Simulation summary

La3ONS2 [C2/m], carbon-on-oxygen substitution
functional: DFT-HSE06
charge-state transition level (4+/2+) referenced to the VBM: 1.82 eV
charge-state transition level (4+/2+) under the CBM: 1.10 eV
charge-state transition level (2+/+) referenced to the VBM: 2.29 eV
charge-state transition level (2+/+) under the CBM: 0.64 eV

GaN, fluorine–beryllium defect pair (F_i–Be_Ga)
functional: DFT-r2SCAN
remark: Be_Ga–F_i can rearrange into a lower defect
acceptor ionization energy (0/−): 0.91 eV
charge-state transition level (−/2−) referenced to the VBM: 1.69 eV

Ca3Cu2Zn2As4 [P-3m1], Cu on Zn's site
functional: r2SCAN with HSE06 band edges
remark: Its formation energy is below zero at every Fermi level, so either the crystal takes up this defect in bulk, or a competing phase that would limit it isn't listed
acceptor ionization energy (0/−): 0.01 eV
charge-state transition level (0/−) under the CBM: 0.66 eV

BaGa2Ge2O8 [P21/c], magnesium-on-gallium substitution, Wyckoff position 4e at (0.43, 0.08, 0.73)
functional: DFT-HSE06
acceptor ionization energy (0/−): 1.25 eV
charge-state transition level (0/−) under the CBM: 4.08 eV

CeHf3O8 [P-1], N on O's site, site 2i at 0.01 0.48 0.12
functional: DFT-HSE06
charge-state transition level (3+/2+) referenced to the VBM: 1.44 eV
charge-state transition level (3+/2+) under the CBM: 2.48 eV

ScGa3N4 [Cm], gallium-site vacancy, Wyckoff position 2a (0.5, 0, 0.49)
functional: r2SCAN with HSE06 band edges
remark: further charges may be stable
charge-state transition level (3+/2+) referenced to the VBM: 0.43 eV
charge-state transition level (3+/2+) under the CBM: 2.96 eV
charge-state transition level (2+/+) referenced to the VBM: 1.44 eV
charge-state transition level (2+/+) under the CBM: 1.95 eV
charge-state transition level (+/−) referenced to the VBM: 1.52 eV
charge-state transition level (+/−) under the CBM: 1.87 eV

Si, carbon–bismuth defect pair (C_Si–Bi_Si)
functional: DFT-r2SCAN
charge-state transition level (+/0) referenced to the VBM: 0.46 eV
acceptor ionization energy (0/−): 0.74 eV

CsHoZnTe3 [Cmcm], manganese-on-zinc substitution
functional: r2SCAN+rVV10 with HSE06 band edges
remark: Its formation energy is below zero at every Fermi level, so either the crystal takes up this defect in bulk, or a competing phase that would limit it isn't listed; 4f levels left out
acceptor ionization energy (0/−): 1.98 eV
charge-state transition level (0/−) under the CBM: 0.09 eV

K2LiAlP2 [Ibam], C on P's site
functional: DD-RSH-CAM
charge-state transition level (+/0) referenced to the VBM: 0.49 eV
donor ionization energy (+/0): 2.63 eV
acceptor ionization energy (0/−): 1.40 eV
charge-state transition level (0/−) under the CBM: 1.72 eV

K2MgH4 [I4/mmm], antisite magnesium on the potassium sublattice
functional: DD-RSH-CAM
charge-state transition level (+/0) referenced to the VBM: 4.32 eV
donor ionization energy (+/0): 1.79 eV
acceptor ionization energy (0/−): 4.47 eV
charge-state transition level (0/−) under the CBM: 1.64 eV

CaGeO3 [P-1], vanadium-on-germanium substitution, 2i position, fractional coordinates 0.28, 0.77, 0.5
functional: r2SCAN with HSE06 band edges
charge-state transition level (+/0) referenced to the VBM: 3.33 eV
donor ionization energy (+/0): 1.89 eV
charge-state transition level (0/2−) referenced to the VBM: 4.62 eV
charge-state transition level (0/2−) under the CBM: 0.60 eV

Sr2RhSbO6 [P21/c], nitrogen-on-oxygen substitution, Wyckoff position 4e at (0.32, 0.01, 0.26)
functional: DD-RSH-CAM
charge-state transition level (+/0) referenced to the VBM: 0.07 eV
donor ionization energy (+/0): 2.93 eV
acceptor ionization energy (0/−): 2.30 eV
charge-state transition level (0/−) under the CBM: 0.69 eV

Cd8Te7Se [F-43m], interstitial H
functional: DFT-HSE06
remark: further charges may be stable
charge-state transition level (+/−) referenced to the VBM: 1.30 eV
charge-state transition level (+/−) under the CBM: 0.10 eV

AgCuInGaTe4 [I-4], tin-on-indium substitution
functional: DFT-HSE06
charge-state transition level (+/0) referenced to the VBM: 0.74 eV
donor ionization energy (+/0): 0.36 eV
acceptor ionization energy (0/−): 1.04 eV
charge-state transition level (0/−) under the CBM: 0.07 eV

Zn2TeSe [Cm], tellurium-site vacancy, Wyckoff position 2a (0.68, 0, 0.54)
functional: DFT-HSE06
remark: further charges may be stable
charge-state transition level (2+/0) referenced to the VBM: 1.03 eV
charge-state transition level (2+/0) under the CBM: 1.07 eV
charge-state transition level (0/2−) referenced to the VBM: 1.79 eV
charge-state transition level (0/2−) under the CBM: 0.31 eV

fergusonite YTaO4 [C2/c], oxygen interstitial
functional: r2SCAN with HSE06 band edges
charge-state transition level (2+/+) referenced to the VBM: 0.55 eV
charge-state transition level (2+/+) under the CBM: 5.17 eV
charge-state transition level (+/0) referenced to the VBM: 0.90 eV
donor ionization energy (+/0): 4.82 eV
charge-state transition level (0/2−) referenced to the VBM: 2.79 eV
charge-state transition level (0/2−) under the CBM: 2.93 eV

YF3 [P-3c1], F vacancy, site 12g at 0.07 0.37 0.92
functional: DD-RSH-CAM
remark: further charges may be stable
charge-state transition level (+/0) referenced to the VBM: 10.31 eV
donor ionization energy (+/0): 3.14 eV
acceptor ionization energy (0/−): 10.34 eV
charge-state transition level (0/−) under the CBM: 3.10 eV

Ba3Zr2O7 [I4/mmm], Ba vacancy, site 4e at 0 0 0.19
functional: r2SCAN with HSE06 band edges
charge-state transition level (−/2−) referenced to the VBM: 1.04 eV
charge-state transition level (−/2−) under the CBM: 3.65 eV

zinc-blende BN, hydrogen–hydrogen defect pair (H_i–H_i)
functional: PBE0
charge-state transition level (2+/0) referenced to the VBM: 2.32 eV

BaV8O21 [P-1], barium-site vacancy
functional: r2SCAN with HSE06 band edges
remark: further charges may be stable
charge-state transition level (2+/2−) referenced to the VBM: 1.26 eV
charge-state transition level (2+/2−) under the CBM: 1.16 eV

BaGeTeO6 [P312], antisite germanium on the tellurium sublattice
functional: DFT-HSE06
acceptor ionization energy (0/−): 1.75 eV
charge-state transition level (0/−) under the CBM: 3.28 eV
charge-state transition level (−/2−) referenced to the VBM: 2.37 eV
charge-state transition level (−/2−) under the CBM: 2.65 eV

TlSbP2S6 [P21], sulfur-site vacancy, Wyckoff position 2a (0.09, 0.7, 0.23)
functional: DD-RSH-CAM
remark: further charges may be stable
charge-state transition level (2+/0) referenced to the VBM: 0.82 eV
charge-state transition level (2+/0) under the CBM: 2.10 eV
charge-state transition level (0/2−) referenced to the VBM: 2.35 eV
charge-state transition level (0/2−) under the CBM: 0.57 eV

Cd4TeSe3 [R3m], Ho on Cd's site, site 3a at 0 0 0.49
functional: DFT-HSE06
remark: 4f levels left out
charge-state transition level (+/0) referenced to the VBM: 0.90 eV
donor ionization energy (+/0): 0.01 eV

MgCdSe2 [P-4m2], Cd on Se's site
functional: DFT-HSE06
remark: further charges may be stable
charge-state transition level (2+/+) referenced to the VBM: 1.76 eV
charge-state transition level (2+/+) under the CBM: 0.73 eV
charge-state transition level (+/0) referenced to the VBM: 2.04 eV
donor ionization energy (+/0): 0.46 eV